{"formula": "Ti:HfO2 in the non-polar Pbcn phase, 25% Ti on cation sites", "case": "zero stress, one Hf24Ti8O64 special quasirandom structure (SQS)", "xc": "GGA-PBEsol", "remark": "not checked against measurements", "energy above the polar orthorhombic phase (Pca2_1) [meV per formula unit]": -10.7}
{"formula": "wurtzite GaN", "sg": "P63mc", "case": "interstitial Mo atom, N↑ − N↓ equivalent to 2 μB at q = +2 and 1 μB at q = +1", "xc": "HSE", "remark": "the carrier changes its orbital on the way; such barriers missed their lab check, and real ones can be far lower", "nonradiative electron capture barrier in the Marcus approximation, charge state +2 before capture [eV]": 0.01, "Marcus barrier for hole capture in charge state +1 [eV]": 1.18}
{"formula": "SiMeCl3 adsorbed on bare RuAl(110)", "case": "coverage 1.00 per nm², intact", "xc": "r²SCAN+rVV10", "remark": "at best metastable, as a reacted form is lower in r2SCAN+rVV10", "net Bader charge of the adsorbate [e]": -0.04, "change in work function on adsorption (ΔΦ) [eV]": -0.75}
{"formula": "low-density a-InGaZnO4 model with ρ = 5.53 g·cm⁻³", "case": "In atom (bonded to 6 O at 2.09 to 2.52 Å), pristine, quenched model 6", "xc": "LAK on r²SCAN geometries", "remark": "such values missed their lab check, which had only other elements; a learned potential made the glass", "quadrupole coupling constant C_Q of ¹¹⁵In [MHz]": 223}
{"formula": "amorphous In-Ga-Zn-O (In:Ga:Zn = 2:3:1)", "case": "O atom (bonded to 1 In, 1 Ga and 2 Zn; to 1 In, 1 Ga and 1 Zn without the defect; 2.85 Å from the defect) at an O vacancy (charge +2; the missing O was bonded to 2 Ga and 1 Zn; nearest metals Zn at 1.6 Å, Ga at 2.4 Å, Ga at 2.7 Å, Zn at 3.5 Å and Ga at 3.5 Å)", "xc": "r²SCAN", "remark": "not checked against measurements; a learned potential made the glass; without the cell's charged background, about 0.2 eV higher per unit of positive charge; with the core hole its sign may differ", "initial-state O 1s core-level shift (CLS) from the mean O binding energy in the defect-free film [eV]": 0.01, "initial-state oxygen 1s core-electron binding energy minus that of the same atom without the defect [eV]": 0.41}
{"formula": "h-BN", "sg": "P63/mmc", "case": "Nb replacing B", "xc": "HSE", "nearest-neighbor Nb-N distance (charge state +2) [angstrom]": 1.85, "Nb displacement from the ideal lattice site, charge state +2 [angstrom]": 1.05, "nearest-neighbor Nb-N distance (charge state +1) [angstrom]": 1.90, "Nb displacement from the ideal lattice site, charge state +1 [angstrom]": 1.13, "nearest-neighbor Nb-N distance (charge state 0) [angstrom]": 1.96, "Nb displacement from the ideal lattice site, charge state 0 [angstrom]": 1.24}
{"formula": "beta-Si3N4 (0001) surface, 6.0 NH2/nm² + 6.0 NH/nm²", "case": "reaction N-H* + Zr(NEtMe)4 → N-Zr(NEtMe)3* + HNEtMe (first ligand exchange), 1.50 nm² simulation cell", "xc": "r²SCAN+rVV10", "Bader charge on the reacting H atom in the transition state [e]": 0.46, "Bader charge on the reacting Zr atom in the transition state [e]": 2.41}
{"formula": "bare (001) face of TiSi2 in the C54 structure (Strukturbericht notation)", "case": "reaction MoO2Cl2 → MoO2Cl* + Cl* at a full inhibitor layer of acetic acid (bound by AcOH → C2H3O2* + H*; 3.2 per nm²), less one molecule per cell,, 1.57 nm² periodic slab, gas held at 10 Pa", "xc": "transition-state theory on rev-vdW-DF2//r²SCAN+rVV10", "remark": "not checked against measurements; its electronic state is in doubt; the product can fall back, so it assumes a further step that takes 1 s; the slab has a lower form; with estimated vibrations", "log10 of the site-normalized net reaction rate in s⁻¹ at 250 °C, with competing channels neglected": 3.2, "log10 of the site-normalized net reaction rate in s⁻¹ at 400 °C, with competing channels neglected": 2.5, "log10 of the site-normalized net reaction rate in s⁻¹ at 550 °C, with competing channels neglected": 2.0}
{"formula": "gas-phase dissociation Si(nBu)Cl2⁺ → Si(nBu)Cl⁺ + Cl", "xc": "ωB97M-V//ωB97X-D3(BJ)", "remark": "not checked against measurements", "energy change on dissociation at 0 K [eV]": 4.61}
{"formula": "amorphous Al2O3 with 7.2 OH/nm²", "case": "reaction O-[C3H9Si]* + GaMe3 → O-GaMe2* + [C3H9Si]Me (GaMe3 = trimethylgallium) at a full inhibitor layer of (dimethylamino)trimethylsilane (bound by SiMe3(NMe2) + H* → SiC3H9* + C2H7N; 2.7 per nm²), 1.11 nm² periodic slab model", "xc": "r²SCAN+rVV10", "remark": "one patch of a glass that a learned potential made; the slab has a lower form", "d_TS(Si–C), reacting atoms [angstrom]": 2.15, "d_TS(Ga–O), reacting atoms [angstrom]": 1.91, "d_TS(Si–O), reacting atoms [angstrom]": 1.86, "d_TS(Ga–C), reacting atoms [angstrom]": 2.29}
{"formula": "InSb-I", "case": "interstitial Ta atom", "xc": "DD-RSH-CAM", "remark": "this charge state isn't settled", "nearest-neighbor Ta-In distance (charge state +2) [angstrom]": 3.02}
{"formula": "adsorbed AlH2(N(CH3)2) on RhAl(110) with Al/Rh termination", "xc": "detailed balance with unit sticking on rev-vdW-DF2", "remark": "this method missed its lab check on binding energies", "log10 of the rate constant for desorption in s⁻¹ at 200 °C": -17.2, "log10 of the rate constant for desorption in s⁻¹ at 300 °C": -11.5, "log10 of the rate constant for desorption in s⁻¹ at 400 °C": -7.4}
{"formula": "aqueous cleavage of the Al-O bond of Al(OH)2(H2O)-OSi(OH)3 (a cluster model of a silicate of Al) by HF2⁻ with NH4⁺", "case": "explicit solvation by 3 extra waters, 1 molar etchant in preassociated form, bond from metal to entering group formed first", "xc": "ωB97M-V/C-PCM//B3LYP-D4", "remark": "this method missed its lab check; in ωB97M-V/SMD it lies below a neighboring minimum, so is no barrier from that side; includes the metal's uptake of water; the metal may hold too few waters; forms with a further bridge, which can be much lower, were left out", "ΔG(TS4) vs. separated reactants (Al–O cleavage, 25 °C) [kJ mol⁻¹]": -59.5}
{"formula": "isolated C⁰–Lu⁰ atom pair", "case": "lowest-energy electronic state found", "xc": "scalar-relativistic r²SCAN", "highest occupied molecular orbital energy at a separation of 1.1 Å [eV]": -3.59, "highest occupied molecular orbital energy at a separation of 1.2 Å [eV]": -3.04, "highest occupied molecular orbital energy at a separation of 1.3 Å [eV]": -3.29, "highest occupied molecular orbital energy at a separation of 1.4 Å [eV]": -3.57, "highest occupied molecular orbital energy at a separation of 1.5 Å [eV]": -3.85, "highest occupied molecular orbital energy at a separation of 1.6 Å [eV]": -4.13}
{"formula": "the Σ3 (22-1)/(001)[1-10] asymmetric tilt grain boundary in CsCl-type IrAl", "xc": "r²SCAN", "remark": "not checked against measurements", "grain boundary energy [J m-2]": 1.047, "interfacial excess volume per unit area [angstrom]": 0.41}
{"formula": "water-induced Si–O bond rupture facilitated by aqueous H3PO4 in the organosilicate low-k model compound Si(CH3)(OH)2-OSi(OH)3", "case": "explicit solvation by 3 extra waters, 1 molar etchant, direct channel, not via an adduct", "xc": "ωB97M-V/C-PCM//B3LYP-D4", "remark": "this method missed its lab check", "Gibbs free energy barrier at 25 °C (largest rise from the reactants or any preceding minimum) [kJ mol⁻¹]": 89.5, "log10 of the per-bond transition state theory rate in s⁻¹ at 25 °C in 1 M etchant": -2.9}